Relaxed structures from a DFT study of these cases:
- an O vacancy with 2 N in place of 2 O beside it near the interface of amorphous Al2O3 on β-Ga2O3(-201)
- an O vacancy near the interface of amorphous Al2O3 on β-Ga2O3(-201)

They can include metastable forms and reference structures, such as a clean host or a free molecule. Learned potentials proposed many of the starting structures, and made any amorphous part.

A periodic cell (Al48Ga60N2O159, charge +4), relaxed in r2SCAN:
269
Lattice="10.5862 0 0 0.3246 10.5813 0 0 0 25.3893" pbc="T T T"
Al 0.466 9.929 0.042
Ga 5.961 8.683 0.144
Ga 3.679 6.656 0.217
Ga 7.835 0.143 0.443
Ga 9.889 2.247 0.361
Ga 1.7 4.228 0.457
O 3.39 4.853 0.815
O 5.455 6.935 0.782
O 7.611 9.064 1.033
O 0.998 2.659 1.084
O 6.218 4.011 1.146
O 0.408 5.507 1.076
O 4.766 9.954 1.102
O 9.597 0.464 1.185
O 3.89 1.911 1.239
O 8.395 6.13 1.165
O 6.657 1.431 1.261
O 2.615 7.691 1.284
O 10.495 8.486 1.309
O 1.853 10.423 1.315
O 8.829 3.382 1.415
Ga 6.48 5.871 2.01
Ga 4.349 3.754 2.086
Ga 2.085 1.596 2.241
Ga 1.046 7.176 2.248
Ga 8.704 8.014 2.192
Ga 3.215 9.272 2.176
Ga 5.079 0.791 2.426
Ga 7.281 2.891 2.482
Ga 9.398 4.941 2.485
Ga 10.853 10.105 2.64
O 4.951 5.307 3.117
O 7.127 7.355 3.15
O 2.774 3.206 3.162
O 3.329 0.377 3.298
O 5.516 2.523 3.332
O 9.906 6.706 3.262
O 7.674 4.632 3.353
O 2.082 6.024 3.434
O 4.293 8.185 3.424
O 1.502 8.821 3.408
O 0.643 1.066 3.496
O 9.27 9.437 3.459
O 6.467 10.251 3.51
O 8.335 1.763 3.605
O 10.529 3.921 3.582
Ga 3.794 6.489 3.953
Ga 5.996 8.531 4.011
Ga 1.669 4.348 4.071
Ga 7.807 0.094 4.156
Ga 10.022 2.253 4.155
Ga 9.774 6.861 5.131
Ga 3.212 0.503 5.153
Ga 5.399 2.629 5.19
Ga 7.581 4.746 5.199
Ga 1.401 8.933 5.246
O 4.91 0.945 5.728
O 9.279 5.191 5.743
O 7.09 3.068 5.767
O 0.864 7.263 5.755
O 3.078 9.422 5.771
O 4.24 3.818 5.941
O 1.505 4.463 5.943
O 3.683 6.589 5.867
O 8.631 8.039 5.949
O 5.88 8.695 5.9
O 7.712 0.244 6.002
O 2.081 1.688 5.977
O 9.896 2.361 6.009
O 6.434 5.937 5.953
O 10.819 10.142 5.996
Ga 4.865 5.363 6.92
Ga 1.918 6.213 6.948
Ga 7.073 7.477 6.937
Ga 4.118 8.331 6.932
Ga 0.527 1.109 6.983
Ga 8.131 1.994 7.005
Ga 2.699 3.226 6.961
Ga 10.32 4.117 6.978
Ga 9.257 9.566 6.976
Ga 6.271 10.463 6.964
O 9.342 0.742 8.029
O 6.57 1.417 8.016
O 0.947 2.871 8.016
O 8.767 3.535 8.011
O 3.117 4.996 7.979
O 0.374 5.633 8.022
O 5.299 7.103 7.971
O 2.555 7.752 7.973
O 7.482 9.214 7.987
O 4.739 9.862 7.995
O 3.716 2.177 8.235
O 5.882 4.311 8.225
O 8.096 6.433 8.227
O 1.533 0.07 8.28
O 10.279 8.523 8.252
Ga 7.596 4.742 8.695
Ga 3.26 0.477 8.755
Ga 5.412 2.618 8.754
Ga 9.802 6.835 8.772
Ga 1.407 8.936 8.765
Ga 2.966 5.137 9.817
Ga 5.173 7.252 9.809
Ga 7.36 9.357 9.824
Ga 9.215 0.849 9.865
Ga 0.834 3.013 9.853
O 4.642 5.592 10.444
O 6.861 7.691 10.443
O 0.28 1.376 10.537
O 2.519 3.471 10.488
O 9.03 9.762 10.506
O 3.129 0.61 10.636
O 8.041 2.062 10.603
O 5.275 2.758 10.643
O 10.249 4.221 10.603
O 7.497 4.864 10.585
O 1.831 6.331 10.643
O 4.024 8.418 10.625
O 1.28 9.073 10.64
O 6.188 10.554 10.591
O 9.672 6.986 10.671
Ga 5.759 4.519 11.499
Ga 6.516 1.462 11.618
Ga 3.562 2.324 11.635
Ga 8.675 3.627 11.601
Ga 7.892 6.57 11.569
Ga 4.671 9.942 11.618
Ga 1.383 0.238 11.662
Ga 0.312 5.71 11.652
Ga 2.487 7.839 11.652
Ga 10.16 8.686 11.652
O 6.918 3.287 12.625
O 4.743 1.135 12.719
O 2.05 1.775 12.703
O 9.108 5.38 12.692
O 6.351 6.003 12.674
O 2.901 9.571 12.676
O 10.735 10.21 12.681
O 7.533 0.356 12.832
N 9.715 2.576 12.818
O 1.384 4.653 12.835
O 0.724 7.526 12.799
O 5.741 8.874 12.819
O 4.363 3.863 12.917
O 3.498 6.792 12.935
O 8.609 7.919 12.933
Ga 9.226 0.859 13.337
Ga 0.853 2.993 13.394
Ga 5.195 7.24 13.436
Ga 7.411 9.276 13.449
Ga 3.02 5.122 13.493
Al 5.894 3.46 14.03
Al 9.087 6.374 14.149
Al 2.788 9.721 14.433
Al 4.595 1.141 14.535
Al 0.662 7.723 14.629
O 6.166 1.886 14.88
O 4.428 10.109 14.939
O 10.641 6.118 15.021
O 1.295 0.233 15.172
O 9.105 0.975 15.18
O 2.231 8.243 15.204
O 0.732 2.896 15.251
O 5.481 4.638 15.262
O 2.766 5.042 15.286
O 7.905 6.767 15.347
O 5.295 7.419 15.298
O 7.26 9.541 15.272
O 3.508 2.324 15.37
O 9.979 8.778 15.407
Al 6.352 6.117 15.931
Al 7.246 0.767 16.048
Al 1.893 1.696 16.007
Al 3.938 3.935 16.197
Al 5.537 9.078 16.166
Al 10.512 10.356 16.169
Al 9.819 2.655 16.345
Al 1.284 5.205 16.434
Al 8.41 8.374 16.478
N 7.915 2.495 16.816
O 5.601 0.222 16.98
Al 2.363 8.315 17.018
O 0.097 1.336 17.193
O 10.456 4.199 17.181
O 1.455 6.805 17.32
O 3.956 9.08 17.29
O 8.674 10.307 17.254
O 6.875 5.338 17.405
O 6.715 8.164 17.372
O 2.582 4.21 17.478
O 1.025 9.447 17.479
O 2.598 1.048 17.56
O 5.027 3.562 17.711
O 9.28 7.266 17.713
Al 4.1 0.173 17.914
Al 6.884 3.548 18.032
Al 1.104 0.401 18.319
Al 8.195 6.002 18.36
Al 0.316 7.459 18.681
Al 3.744 4.154 18.782
Al 7.76 0.47 18.855
Al 10.197 4.146 18.941
O 8.436 4.29 18.943
O 6.7 1.947 19.077
Al 6.575 8.271 19.155
O 10.663 5.792 19.557
O 2.058 7.922 19.608
O 4.407 0.466 19.651
O 4.135 5.599 19.683
O 7.461 6.819 19.738
O 4.879 8.36 19.736
O 7.514 9.623 19.757
O 9.136 0.688 19.906
O 0.436 2.897 19.866
O 10.258 8.63 19.937
O 1.143 0.174 19.988
O 3.458 2.94 20.022
Al 5.215 2.089 20.244
Al 3.562 7.206 20.159
Al 1.912 3.089 20.842
Al 4.413 9.748 20.812
Al 10.533 1.287 20.946
O 5.81 3.731 20.911
Al 1.219 9.104 20.909
Al 9.014 9.598 20.954
Al 5.014 5.316 21.338
Al 0.309 5.838 21.315
Al 7.966 6.496 21.414
O 1.649 4.684 21.674
O 9.227 5.242 21.832
O 4.064 6.867 21.83
O 2.909 9.434 21.77
O 5.418 1.484 21.937
O 10.58 10.241 21.939
O 1.532 1.834 21.968
O 0.886 7.365 21.986
O 8.634 8.035 21.956
O 6.387 6.244 22.088
O 5.541 9.326 22.093
O 9.473 2.208 22.229
O 8.135 10.578 22.323
Al 5.603 3.127 22.75
O 4.282 4.381 22.729
Al 6.148 0.081 22.757
Al 5.464 7.651 22.846
Al 8.88 3.745 22.904
Al 2.651 4.764 23.175
Al 9.248 0.652 23.258
O 7.18 3.686 23.474
Al 3.101 9.413 23.575
Al 1.734 1.723 23.701
Al 0.982 7.374 23.739
Al 8.629 8.265 23.727
O 6.909 7.965 24.002
O 3.053 0.535 24.099
O 2.06 3.412 24.152
O 2.202 6.144 24.203
O 9.873 7.021 24.24
O 4.267 8.168 24.204
O 1.519 8.957 24.259
O 0.228 1.028 24.361
O 5.27 2.392 24.394
O 9.744 4.134 24.409
O 9.404 9.721 24.411
O 6.199 10.503 24.506
O 8.261 1.667 24.679
Al 4.477 0.954 25.163
Al 6.82 2.866 25.151
Al 9.592 5.642 25.308

A periodic cell (Al48Ga60N2O159, charge +4), relaxed in r2SCAN:
269
Lattice="10.5862 0 0 0.3246 10.5813 0 0 0 25.3893" pbc="T T T"
Al 0.482 9.933 0.043
Ga 5.968 8.686 0.137
Ga 3.684 6.658 0.218
Ga 7.845 0.147 0.441
Ga 9.896 2.255 0.361
Ga 1.707 4.233 0.453
O 3.397 4.855 0.818
O 5.46 6.937 0.777
O 7.618 9.068 1.029
O 1.005 2.663 1.081
O 6.22 4.012 1.139
O 0.418 5.512 1.079
O 4.772 9.956 1.095
O 9.605 0.469 1.183
O 3.896 1.914 1.231
O 8.398 6.13 1.167
O 6.658 1.434 1.252
O 2.616 7.693 1.284
O 10.498 8.489 1.314
O 1.858 10.426 1.318
O 8.834 3.384 1.423
Ga 6.48 5.872 2.012
Ga 4.348 3.753 2.088
Ga 2.084 1.598 2.241
Ga 8.704 8.018 2.195
Ga 3.218 9.274 2.178
Ga 1.047 7.177 2.255
Ga 5.077 0.792 2.424
Ga 7.276 2.893 2.48
Ga 9.392 4.944 2.496
Ga 10.849 10.106 2.643
O 4.948 5.311 3.116
O 7.121 7.361 3.148
O 2.77 3.207 3.161
O 3.325 0.379 3.296
O 5.51 2.525 3.33
O 9.899 6.709 3.267
O 7.663 4.635 3.355
O 2.08 6.023 3.436
O 4.289 8.184 3.423
O 1.496 8.823 3.413
O 0.636 1.071 3.497
O 9.263 9.441 3.463
O 6.462 10.25 3.508
O 8.327 1.761 3.602
O 10.525 3.921 3.586
Ga 3.79 6.49 3.965
Ga 5.989 8.533 4.021
Ga 1.666 4.348 4.08
Ga 7.797 0.097 4.164
Ga 10.011 2.255 4.16
Ga 9.753 6.862 5.138
Ga 3.195 0.505 5.155
Ga 5.378 2.632 5.193
Ga 7.556 4.747 5.207
Ga 1.381 8.934 5.253
O 4.894 0.946 5.723
O 9.256 5.189 5.742
O 7.072 3.063 5.762
O 0.845 7.262 5.756
O 3.061 9.423 5.768
O 4.216 3.825 5.933
O 1.487 4.465 5.947
O 3.665 6.592 5.872
O 5.86 8.695 5.906
O 7.687 0.244 6.009
O 2.064 1.691 5.979
O 9.864 2.361 6.012
O 6.405 5.94 5.951
O 8.606 8.03 5.965
O 10.794 10.143 6.003
Ga 4.844 5.36 6.936
Ga 4.096 8.332 6.942
Ga 0.501 1.115 6.983
Ga 8.099 2 7.02
Ga 2.683 3.23 6.971
Ga 10.286 4.117 6.982
Ga 1.896 6.211 6.957
Ga 7.042 7.468 6.955
Ga 9.226 9.569 6.986
Ga 6.245 10.467 6.973
O 9.305 0.744 8.043
O 6.544 1.419 8.031
O 0.909 2.867 7.998
O 8.73 3.539 8.029
O 3.098 5 7.986
O 0.342 5.633 8.02
O 5.272 7.103 7.983
O 2.523 7.761 7.966
O 7.452 9.209 7.994
O 4.709 9.871 7.992
O 3.711 2.185 8.239
O 5.863 4.3 8.223
O 1.507 0.078 8.277
O 8.053 6.412 8.252
O 10.246 8.521 8.254
Ga 3.234 0.49 8.759
Ga 5.399 2.623 8.807
Ga 7.556 4.726 8.768
Ga 9.764 6.831 8.763
Ga 1.376 8.944 8.757
Ga 0.764 3.01 9.829
Ga 2.968 5.12 9.84
Ga 5.138 7.22 9.834
Ga 7.312 9.347 9.83
Ga 9.153 0.848 9.88
O 2.445 3.455 10.435
O 0.223 1.374 10.534
O 4.641 5.566 10.468
O 6.825 7.683 10.46
O 8.984 9.753 10.512
O 3.09 0.626 10.633
O 10.169 4.197 10.592
O 1.802 6.321 10.636
O 3.983 8.417 10.613
O 1.236 9.084 10.632
O 6.149 10.541 10.602
O 7.983 2.042 10.668
O 5.289 2.752 10.691
O 7.419 4.82 10.661
O 9.63 6.971 10.663
Ga 1.342 0.25 11.649
Ga 3.51 2.382 11.642
Ga 8.609 3.61 11.648
Ga 0.256 5.694 11.589
Ga 7.83 6.535 11.574
Ga 2.439 7.852 11.632
Ga 10.118 8.683 11.643
Ga 4.616 9.95 11.607
Ga 6.441 1.454 11.671
Ga 5.658 4.484 11.74
O 4.717 1.136 12.703
O 1.998 1.77 12.692
O 4.094 3.918 12.695
O 9.066 5.354 12.694
O 6.307 6.037 12.713
O 2.858 9.599 12.667
O 10.686 10.212 12.691
N 9.655 2.544 12.848
O 1.253 4.683 12.838
O 0.678 7.558 12.784
O 5.663 8.872 12.837
O 7.475 0.312 12.854
O 6.921 3.261 12.863
O 3.413 6.843 12.942
O 8.584 7.893 12.924
Ga 0.806 2.993 13.347
Ga 9.162 0.83 13.363
Ga 2.923 5.144 13.413
Ga 5.111 7.238 13.443
Ga 7.357 9.214 13.405
Al 9.115 6.361 14.121
Al 2.755 9.783 14.42
Al 4.603 1.188 14.48
Al 0.635 7.785 14.599
Al 6.782 3.279 14.66
O 6.219 1.64 15.037
O 10.658 6.171 15.014
O 4.394 10.157 14.955
O 1.239 0.288 15.159
O 8.91 0.922 15.218
O 0.78 2.944 15.214
O 5.611 4.536 15.209
O 2.826 5.091 15.228
O 2.191 8.309 15.198
O 3.531 2.344 15.332
O 7.925 6.713 15.332
O 5.248 7.354 15.315
O 7.224 9.359 15.259
O 9.941 8.804 15.429
Al 1.932 1.726 15.947
Al 6.359 6.075 15.884
Al 7.153 0.421 16.01
Al 4.017 3.951 16.086
N 8.054 3.212 16.151
Al 5.463 8.992 16.193
Al 10.425 10.413 16.217
Al 9.934 2.902 16.31
Al 1.412 5.283 16.436
Al 8.41 8.226 16.435
O 5.601 0.061 17.034
Al 2.298 8.396 17.006
O 10.579 1.448 17.185
O 10.617 4.306 17.212
O 1.47 6.864 17.332
O 3.908 9.071 17.298
O 8.638 10.348 17.278
O 2.699 4.278 17.417
O 6.926 5.33 17.375
O 6.719 8.074 17.372
O 2.575 1.082 17.529
O 0.983 9.547 17.472
O 5.111 3.552 17.638
O 9.304 7.236 17.716
Al 4.067 0.16 17.907
Al 6.972 3.523 17.926
Al 1.05 0.515 18.303
Al 8.239 5.969 18.37
Al 3.843 4.167 18.721
Al 0.332 7.447 18.715
O 8.512 4.232 18.844
Al 7.779 0.45 18.882
O 6.751 1.943 18.913
Al 10.273 4.16 18.946
Al 6.602 8.244 19.153
O 4.429 0.482 19.628
O 4.198 5.611 19.647
O 10.676 5.799 19.584
O 2.074 7.926 19.617
O 7.491 6.781 19.74
O 4.904 8.37 19.722
O 0.497 2.889 19.842
O 7.537 9.598 19.767
O 9.152 0.686 19.925
O 10.28 8.628 19.94
O 1.159 0.197 19.963
O 3.515 2.958 19.965
Al 3.591 7.207 20.137
Al 5.284 2.104 20.188
Al 1.979 3.087 20.818
Al 4.444 9.762 20.799
O 5.867 3.733 20.881
Al 1.249 9.12 20.892
Al 10.565 1.29 20.952
Al 9.05 9.589 20.962
Al 5.048 5.308 21.313
Al 0.338 5.833 21.339
Al 7.992 6.487 21.428
O 1.684 4.677 21.661
O 9.251 5.23 21.838
O 4.087 6.86 21.809
O 2.935 9.449 21.755
O 5.479 1.481 21.886
O 10.62 10.242 21.941
O 1.577 1.843 21.955
O 0.908 7.36 21.998
O 8.659 8.026 21.961
O 6.407 6.242 22.088
O 5.564 9.327 22.081
O 9.507 2.209 22.23
O 8.167 10.568 22.326
Al 6.175 0.081 22.745
Al 5.634 3.12 22.715
O 4.303 4.364 22.695
Al 5.478 7.651 22.835
Al 8.901 3.738 22.91
Al 2.682 4.762 23.166
Al 9.276 0.65 23.258
O 7.198 3.684 23.465
Al 3.116 9.418 23.563
Al 1.754 1.73 23.693
Al 1 7.375 23.747
Al 8.645 8.265 23.73
O 6.922 7.966 24
O 3.068 0.538 24.092
O 2.078 3.418 24.149
O 2.227 6.142 24.199
O 9.889 7.02 24.247
O 4.281 8.171 24.191
O 1.539 8.96 24.262
O 0.248 1.033 24.358
O 5.283 2.385 24.364
O 9.757 4.131 24.42
O 9.425 9.721 24.413
O 6.214 10.505 24.495
O 8.275 1.67 24.676
Al 6.822 2.866 25.14
Al 4.49 0.956 25.156
Al 9.601 5.643 25.316

A periodic cell (Al48Ga60N2O159, charge +5, net moment 1 μB), relaxed in r2SCAN:
269
Lattice="10.5862 0 0 0.3246 10.5813 0 0 0 25.3893" pbc="T T T"
Al 0.477 9.927 0.044
Ga 5.966 8.685 0.119
Ga 3.687 6.656 0.235
Ga 9.896 2.247 0.375
Ga 1.721 4.232 0.427
Ga 7.842 0.143 0.452
O 3.405 4.853 0.803
O 5.46 6.941 0.77
O 1.017 2.662 1.047
O 7.62 9.053 1.001
O 0.433 5.509 1.055
O 4.77 9.957 1.095
O 9.602 0.467 1.181
O 6.201 4.021 1.191
O 8.406 6.123 1.157
O 6.671 1.434 1.278
O 3.879 1.901 1.271
O 2.608 7.696 1.271
O 10.493 8.486 1.303
O 1.855 10.424 1.312
O 8.774 3.376 1.372
Ga 6.458 5.874 2.022
Ga 4.339 3.757 2.101
Ga 2.081 1.599 2.242
Ga 1.042 7.173 2.239
Ga 8.699 8.01 2.187
Ga 3.209 9.271 2.177
Ga 5.064 0.79 2.455
Ga 7.269 2.889 2.529
Ga 9.372 4.936 2.477
Ga 10.848 10.101 2.64
O 4.936 5.312 3.127
O 7.121 7.351 3.142
O 2.759 3.211 3.164
O 3.318 0.366 3.309
O 9.897 6.698 3.256
O 5.508 2.514 3.354
O 7.672 4.624 3.369
O 2.065 6.028 3.433
O 4.284 8.183 3.417
O 1.491 8.817 3.408
O 0.634 1.069 3.49
O 9.26 9.433 3.454
O 6.462 10.243 3.511
O 8.332 1.754 3.617
O 10.509 3.911 3.56
Ga 3.776 6.493 3.953
Ga 5.986 8.523 4.006
Ga 1.646 4.353 4.061
Ga 7.799 0.086 4.161
Ga 10.016 2.248 4.164
Ga 9.754 6.853 5.122
Ga 3.192 0.495 5.159
Ga 5.379 2.624 5.207
Ga 7.564 4.739 5.213
Ga 1.38 8.926 5.243
O 4.887 0.941 5.744
O 7.069 3.063 5.787
O 9.258 5.189 5.761
O 0.833 7.264 5.774
O 3.053 9.418 5.782
O 4.212 3.818 5.932
O 1.473 4.462 5.937
O 6.409 5.934 5.945
O 3.658 6.589 5.865
O 5.861 8.692 5.898
O 7.688 0.239 6.01
O 2.056 1.685 5.972
O 9.864 2.356 6.019
O 8.614 8.024 5.959
O 10.796 10.136 6.002
Ga 2.673 3.226 6.947
Ga 4.838 5.36 6.908
Ga 1.895 6.201 6.943
Ga 7.044 7.466 6.928
Ga 4.099 8.324 6.928
Ga 0.506 1.103 6.978
Ga 8.106 1.989 7.023
Ga 10.288 4.107 6.983
Ga 9.231 9.561 6.97
Ga 6.252 10.457 6.967
O 9.305 0.731 8.047
O 0.906 2.861 8.002
O 3.091 4.991 7.97
O 5.278 7.099 7.965
O 2.536 7.733 7.98
O 7.462 9.201 7.988
O 4.726 9.853 8.004
O 6.555 1.407 8.05
O 8.74 3.525 8.057
O 0.351 5.609 8.05
O 3.691 2.181 8.225
O 5.849 4.309 8.211
O 8.049 6.423 8.247
O 1.52 0.063 8.267
O 10.245 8.528 8.269
Ga 3.243 0.48 8.734
Ga 5.382 2.623 8.749
Ga 7.549 4.731 8.72
Ga 9.766 6.829 8.73
Ga 1.389 8.932 8.729
Ga 0.782 2.962 9.831
Ga 2.948 5.118 9.808
Ga 5.139 7.226 9.801
Ga 7.329 9.33 9.812
Ga 9.204 0.808 9.88
O 2.447 3.46 10.437
O 4.618 5.58 10.441
O 0.27 1.322 10.502
O 6.82 7.681 10.464
O 8.988 9.731 10.54
O 3.126 0.627 10.628
O 5.282 2.735 10.637
O 7.427 4.817 10.621
O 3.988 8.41 10.605
O 1.258 9.063 10.623
O 6.179 10.515 10.623
O 1.798 6.295 10.669
O 9.643 6.939 10.651
O 8.111 1.967 10.831
O 10.208 4.051 10.787
Ga 1.394 0.242 11.588
Ga 6.437 1.456 11.624
Ga 3.52 2.385 11.625
Ga 0.259 5.663 11.601
Ga 7.828 6.525 11.55
Ga 2.461 7.835 11.627
Ga 10.154 8.642 11.582
Ga 4.63 9.93 11.594
Ga 8.559 3.618 11.658
Ga 5.625 4.491 11.652
O 10.722 10.247 12.644
O 4.75 1.146 12.715
O 1.954 1.788 12.651
O 6.837 3.241 12.704
O 4.099 3.916 12.68
O 9.052 5.393 12.678
O 6.307 6.001 12.692
O 2.881 9.605 12.654
O 0.674 7.588 12.798
O 5.633 8.83 12.846
O 7.432 0.293 12.907
O 1.254 4.698 12.905
O 8.58 7.891 12.948
O 3.415 6.841 12.96
Ga 0.861 3.001 13.407
Ga 2.952 5.138 13.433
Ga 7.31 9.161 13.404
Ga 9.119 0.527 13.468
N 9.439 3.032 13.534
Ga 5.125 7.18 13.469
Al 9.128 6.392 14.116
Al 6.814 3.312 14.448
Al 2.827 9.777 14.408
Al 4.748 1.172 14.492
Al 0.668 7.782 14.613
N 8.892 3.223 14.651
O 10.684 6.162 15.006
O 4.478 10.149 14.95
O 1.357 0.314 15.145
O 6.372 1.711 15.083
O 8.966 0.838 15.235
O 2.223 8.319 15.201
O 3.708 2.333 15.344
O 1.073 2.975 15.265
O 5.764 4.493 15.251
O 2.94 5.12 15.259
O 5.292 7.314 15.339
O 7.248 9.337 15.269
O 7.96 6.651 15.386
O 9.958 8.787 15.451
Al 2.144 1.687 15.918
Al 7.172 0.388 16.04
Al 6.392 6.045 15.991
Al 4.086 3.945 16.127
Al 10.184 2.886 16.205
Al 5.485 8.967 16.202
Al 10.392 10.385 16.309
Al 1.436 5.275 16.421
Al 8.417 8.179 16.435
O 5.62 0.067 17.036
Al 2.313 8.402 17.008
O 10.553 1.45 17.191
O 10.527 4.318 17.174
O 1.483 6.863 17.322
O 3.928 9.072 17.296
O 8.643 10.387 17.322
O 2.605 4.207 17.403
O 6.739 8.083 17.383
O 2.62 1.085 17.545
O 6.843 5.351 17.542
O 1.002 9.566 17.481
O 5.02 3.605 17.696
O 9.323 7.236 17.722
Al 4.097 0.143 17.928
Al 1.076 0.554 18.304
Al 8.248 5.991 18.395
Al 6.659 3.788 18.632
Al 3.711 4.171 18.744
Al 0.345 7.441 18.711
Al 7.712 0.47 18.911
Al 10.242 4.152 18.935
O 8.485 4.254 18.922
O 6.682 1.937 18.98
Al 6.586 8.245 19.167
O 4.001 5.656 19.615
O 10.671 5.799 19.573
O 2.012 7.979 19.599
O 4.405 0.478 19.658
O 4.873 8.362 19.723
O 0.471 2.889 19.833
O 7.515 6.821 19.76
O 7.488 9.614 19.787
O 9.112 0.677 19.943
O 10.222 8.661 19.933
O 1.126 0.214 19.958
O 3.455 2.944 19.997
Al 5.184 2.115 20.183
Al 3.507 7.246 20.155
O 5.858 3.941 20.275
Al 1.927 3.082 20.847
Al 4.417 9.744 20.804
Al 1.218 9.162 20.909
Al 10.545 1.292 20.976
Al 8.989 9.616 21.003
Al 5.037 5.35 21.182
Al 0.317 5.824 21.341
Al 7.989 6.506 21.448
O 1.672 4.683 21.656
O 9.232 5.236 21.837
O 4.071 6.858 21.799
O 2.912 9.439 21.751
O 5.517 1.66 21.9
O 10.59 10.246 21.94
O 1.543 1.834 21.971
O 6.38 6.231 22.035
O 0.888 7.369 21.966
O 8.652 8.047 21.974
O 5.548 9.382 22.082
O 9.475 2.217 22.216
O 7.81 0.029 22.323
O 4.341 4.303 22.511
Al 6.152 0.146 22.753
Al 5.475 7.661 22.83
Al 8.884 3.738 22.923
Al 5.575 3.113 22.966
Al 2.728 4.777 23.119
Al 9.251 0.668 23.277
O 7.172 3.708 23.482
Al 3.114 9.429 23.572
Al 1.751 1.74 23.71
Al 1.011 7.375 23.728
Al 8.64 8.261 23.759
O 6.918 7.938 23.977
O 3.076 0.551 24.088
O 2.151 3.43 24.116
O 2.264 6.151 24.15
O 9.9 7.018 24.232
O 4.286 8.186 24.175
O 1.532 8.964 24.244
O 0.239 1.041 24.354
O 9.769 4.137 24.401
O 9.418 9.727 24.404
O 5.277 2.407 24.513
O 6.198 10.513 24.489
O 8.266 1.667 24.67
Al 4.481 0.926 25.212
Al 6.868 2.86 25.253
Al 9.613 5.641 25.307
